Calculated properties

GaInO$_3$ in Cm, #8 / PBE / calculated band gap 1.1 eV [measured: GaInO3 (β-Ga2O3 type, C2/m): band gap = 3.3 eV (approximate)]
Ga$_2$InP$_3$ in P3m1, #156, +1.5% biaxial strain in the (0001) plane, other dimensions held / PBEsol (remark: doubtful) / static dielectric constant 14
BO2N, sheet, -0.5% uniaxial strain in its plane, at right angles to a shortest lattice vector / rev-vdW-DF2 / lowest optical phonon at the zone centre (negative if imaginary) 204.8 cm⁻¹
Mn$_2$Bi$_2$O$_3$Se$_2$ in I4/mmm, #139, +2% uniaxial strain along [100] / PET-OMat-S (machine-learned potential) (remark: not the ground state) / energy relative to the unstrained cell 1.948 meV/atom / uniaxial stress, positive in tension 1.713 GPa